| compound | space group | case | functional | remark | result | measured |
|---|---|---|---|---|---|---|
| VF₂ (vanadium difluoride) | Pmn2₁ | temperature: 300 | r2SCAN+U | without scattering by spins | lattice thermal conductivity in its best direction at 300 K by the Boltzmann equation in r2SCAN+U 14.46 W/(m K); mean lattice thermal conductivity with one isotope of each element at 300 K by the Boltzmann equation in r2SCAN+U 7.60 W/(m K); lattice thermal conductivity along a at 300 K by the Boltzmann equation in r2SCAN+U 14.46 W/(m K); lattice thermal conductivity along b at 300 K by the Boltzmann equation in r2SCAN+U 3.07 W/(m K); lattice thermal conductivity along c at 300 K by the Boltzmann equation in r2SCAN+U 5.24 W/(m K) | - |
| MnTiO₃ (manganese metatitanate) | Pnma | - | r2SCAN+U | - | bulk modulus 205 GPa | bulk modulus 227 GPa (perovskite, GdFeO3 type (MnTiO3 III), isothermal, compressibility) |
| H₅P₂Pd₁₂ | P4mm | spin-orbit: if heavy | r2SCAN with the coupling to phonons | - | Sommerfeld coefficient γ in r2SCAN, with any correction for spin-orbit coupling 26.74 mJ/(mol K²) | - |
| GdH₂O₂Y | I4̄2d | - | r2SCAN | - | volume 12.6 Å³ per atom | - |
| Cd₃GeLi₂SSe₂Te₃ | P1 | - | ensemble Monte Carlo (on r2SCAN's valleys corrected by HSE06) | - | fall of the electrons' velocity between the field of its maximum and twice that field 14 %; maximum drift velocity of electrons 0.97 10⁷ cm/s; field at which electrons reach 90% of their maximum velocity 73 kV/cm; electron mobility along the field by Monte Carlo 170 cm²/(V s); mean energy of electrons at 100 kV/cm 0.165 eV; mean velocity of electrons over their first 50 nm at 100 kV/cm 1.03 10⁷ cm/s | - |
| BaLaMgN₄Ta | P2₁/c | - | DD-r2SCANH with spin-orbit coupling | - | computed band gap 2.72 eV | - |
| Cs₂GePb | C2 | - | G0W0 with spin-orbit coupling | - | computed band gap 1.65 eV | - |
| beta-trimagnesium diarsenide(101̄2) slab | - | - | r2SCAN+rVV10 | - | surface energy 0.75 J/m² | - |
| CsCaLaNi6P6 | P4/nmm | - | r2SCAN | - | formation energy -0.84 eV per atom | - |
| F₆NaNb₂O₅Ta | C2/c | - | r2SCANh, of the electrons alone, at long wavelengths | - | birefringence 0.435; refractive index 1.726 | - |
| BeMg₃S₄ | I4̄2m | - | DD-r2SCANH | - | excess of the least direct gap over the band gap by DD-r2SCANH 0.00 eV | - |
| Ru₆ThY₂ | R3̄m | - | r2SCAN | the magnetic order is undecided | magnetic moment 0.03 μB per atom | - |